{"compound": "Lu3Au3Sb4", "space_group": "I-43d", "system": "temperature: 600, bands: hse06, carriers: holes, doping: 19", "method": "r²SCAN's bands fitted to HSE06's (with spin-orbit coupling)", "band gap of the bands used, in HSE06 with spin-orbit coupling [eV]": 0.90}
{"compound": "Hg2GeTe4", "space_group": "I-4", "system": "temperature: 600, bands: hse06, carriers: electrons, doping: 19", "method": "r²SCAN's bands fitted to HSE06's (with spin-orbit coupling)", "band gap of the bands used, in HSE06 with spin-orbit coupling [eV]": 0.54}
{"compound": "Cu3TaTe4", "space_group": "P-43m", "system": "temperature: 300, bands: hse06, carriers: holes, doping: 19", "method": "r²SCAN's bands fitted to HSE06's (with spin-orbit coupling)", "band gap of the bands used, in HSE06 with spin-orbit coupling [eV]": 1.59}
{"compound": "PbBi2Te4", "space_group": "R-3m", "system": "temperature: 600, bands: hse06, carriers: holes, doping: 19", "method": "r²SCAN's bands fitted to HSE06's (with spin-orbit coupling)", "band gap of the bands used, in HSE06 with spin-orbit coupling [eV]": 0.20}
{"compound": "TlBiTe2", "space_group": "R3m", "system": "temperature: 300, bands: hse06, carriers: electrons, doping: 19", "method": "r²SCAN's bands fitted to HSE06's (with spin-orbit coupling)", "band gap of the bands used, in HSE06 with spin-orbit coupling [eV]": 0.26}
{"compound": "CdP", "space_group": "Pbca", "system": "temperature: 900, bands: hse06, carriers: electrons, doping: 19", "method": "r²SCAN's bands fitted to HSE06's (with spin-orbit coupling)", "band gap of the bands used, in HSE06 with spin-orbit coupling [eV]": 1.14}
{"compound": "Sb2Se3", "space_group": "C2/m", "system": "temperature: 600, bands: hse06, carriers: electrons, doping: 19", "method": "r²SCAN's bands fitted to HSE06's (with spin-orbit coupling)", "band gap of the bands used, in HSE06 with spin-orbit coupling [eV]": 0.75}
{"compound": "SbSe", "space_group": "Cmce", "system": "temperature: 600, bands: hse06, carriers: electrons, doping: 19", "method": "r²SCAN's bands fitted to HSE06's (with spin-orbit coupling)", "band gap of the bands used, in HSE06 with spin-orbit coupling [eV]": 0.44}
{"compound": "Bi2SeS2", "space_group": "R-3m", "system": "temperature: 900, bands: hse06, carriers: holes, doping: 19", "method": "r²SCAN's bands fitted to HSE06's (with spin-orbit coupling)", "band gap of the bands used, in HSE06 with spin-orbit coupling [eV]": 0.62}
{"compound": "paracostibite CoSbS", "system": "temperature: 900, bands: hse06, carriers: electrons, doping: 19", "method": "r²SCAN's bands fitted to HSE06's (with spin-orbit coupling)", "band gap of the bands used, in HSE06 with spin-orbit coupling [eV]": 1.32}
{"compound": "chalcopyrite CuBSe2", "space_group": "I-42d", "system": "temperature: 900, bands: hse06, carriers: electrons, doping: 19", "method": "r²SCAN's bands fitted to HSE06's (with spin-orbit coupling)", "band gap of the bands used, in HSE06 with spin-orbit coupling [eV]": 2.35}
{"compound": "AgAuGeSe3", "space_group": "Cc", "system": "temperature: 600, bands: hse06, carriers: electrons, doping: 19", "method": "r²SCAN's bands fitted to HSE06's (with spin-orbit coupling)", "band gap of the bands used, in HSE06 with spin-orbit coupling [eV]": 1.88}
{"compound": "InS", "space_group": "Pnnm", "system": "temperature: 600, bands: hse06, carriers: holes, doping: 19", "method": "r²SCAN's bands fitted to HSE06's (with spin-orbit coupling)", "band gap of the bands used, in HSE06 with spin-orbit coupling [eV]": 2.20}
{"compound": "MgCdSb4", "space_group": "F222", "system": "temperature: 600, bands: hse06, carriers: holes, doping: 19", "method": "r²SCAN's bands fitted to HSE06's (with spin-orbit coupling)", "band gap of the bands used, in HSE06 with spin-orbit coupling [eV]": 0.94}
{"compound": "BiRhSe", "space_group": "Pbca", "system": "temperature: 600, bands: hse06, carriers: electrons, doping: 19", "method": "r²SCAN's bands fitted to HSE06's (with spin-orbit coupling)", "band gap of the bands used, in HSE06 with spin-orbit coupling [eV]": 0.58}
{"compound": "CuAu-ordered CuInS2", "method": "r²SCAN's bands fitted to HSE06's (with spin-orbit coupling)", "band gap of the bands used, in HSE06 with spin-orbit coupling [eV]": 1.19}
{"compound": "Na2MgSi", "space_group": "P63/mmc", "system": "temperature: 600, bands: hse06, carriers: holes, doping: 19", "method": "r²SCAN's bands fitted to HSE06's (with spin-orbit coupling)", "band gap of the bands used, in HSE06 with spin-orbit coupling [eV]": 0.32}
{"compound": "ZnAs2", "space_group": "P21/c", "system": "temperature: 900, bands: hse06, carriers: electrons, doping: 19", "method": "r²SCAN's bands fitted to HSE06's (with spin-orbit coupling)", "band gap of the bands used, in HSE06 with spin-orbit coupling [eV]": 0.91}
{"compound": "Tl2GeTe3", "space_group": "P21/c", "system": "temperature: 600, bands: hse06, carriers: holes, doping: 19", "method": "r²SCAN's bands fitted to HSE06's (with spin-orbit coupling)", "band gap of the bands used, in HSE06 with spin-orbit coupling [eV]": 0.54}
{"compound": "PaCoGe", "space_group": "Pnma", "method": "r²SCAN's bands fitted to HSE06's (with spin-orbit coupling)", "band gap of the bands used, in HSE06 with spin-orbit coupling [eV]": 0.45}
{"compound": "ThZr6Ni7In3PbBi3", "space_group": "R3", "system": "temperature: 900, bands: hse06, carriers: electrons, doping: 19", "method": "r²SCAN's bands fitted to HSE06's (with spin-orbit coupling)", "band gap of the bands used, in HSE06 with spin-orbit coupling [eV]": 0.47}
{"compound": "Ag2GeTeSe2", "space_group": "Cmc21", "system": "temperature: 600, bands: hse06, carriers: holes, doping: 19", "method": "r²SCAN's bands fitted to HSE06's (with spin-orbit coupling)", "band gap of the bands used, in HSE06 with spin-orbit coupling [eV]": 0.80}
{"compound": "Pb3Te2Se", "space_group": "P-3m1", "system": "temperature: 900, bands: hse06, carriers: electrons, doping: 19", "method": "r²SCAN's bands fitted to HSE06's (with spin-orbit coupling)", "band gap of the bands used, in HSE06 with spin-orbit coupling [eV]": 0.18}
{"compound": "AgSi2P3", "space_group": "Cc", "system": "temperature: 600, bands: hse06, carriers: electrons, doping: 19", "method": "r²SCAN's bands fitted to HSE06's (with spin-orbit coupling)", "band gap of the bands used, in HSE06 with spin-orbit coupling [eV]": 0.88}